Calculated properties

DFT (LDA) predicts that Sc$_4$Pt$_2$AuAg [R-3m] has a calculated VBM–CBM gap of 0.00 eV. hybrid DFT (HSE06) predicts that the (11-20) surface plane of CoCu$_6$Al [R-3m] (8.0 Å film) has a calculated VBM–CBM gap of 0.00 eV. HSE06+D3 gives a two-dimensional (2D) nanosheet of ordered Hf$_{0.25}$Zr$_{0.75}$Se$_2$ [R-3m] (3 layers) a calculated VBM–CBM gap of 1.01 eV. PBEsol+DMFT gives a two-dimensional (2D) nanosheet of Ni$_3$GeTe$_2$ [P6$_3$/mmc] (2 layers) a calculated VBM–CBM gap of 0.00 eV. DFT (r2SCAN) gives the (010) surface plane of HfRh$_6$Al$_5$ [Cmmm] (12.6 Å film) a calculated VBM–CBM gap of 0.00 eV. OFR2 gives Ta$_2$CoIrGe$_2$ [Pmc2$_1$] a calculated VBM–CBM gap of 0.00 eV. HSEsol+SOC predicts that a (10-10) film of AuGa (about 10 Å thick, with Si for the outermost Ga) has a calculated VBM–CBM gap of 0.00 eV. rMS-RPBEl gives PdNiIn$_3$ [P-3m1] a calculated VBM–CBM gap of 0.00 eV. hybrid DFT (HSE06) gives the (110) surface of TiPdNiSn [F-43m] (8.8 Å film) a calculated VBM–CBM gap of 0.00 eV. HSE12 gives Zr$_2$Co$_3$Si$_4$ [Cmce] a calculated VBM–CBM gap of 0.00 eV. DFT (PBEsol) predicts that InAlS2 [C2] has a calculated VBM–CBM gap of 1.33 eV. hybrid DFT (HSE06) gives Ti$_3$TaSn$_2$ [P-3m1] a calculated VBM–CBM gap of 0.00 eV.